Computed values

| formula | symmetry | functional | remark | formation energy per atom [eV atom⁻¹] |
|---|---|---|---|---|
| LaLuB6C6 | R3m, No. 160 | rev-vdW-DF2 | doubtful: it includes the strain energy of another functional's geometry | -0.1 |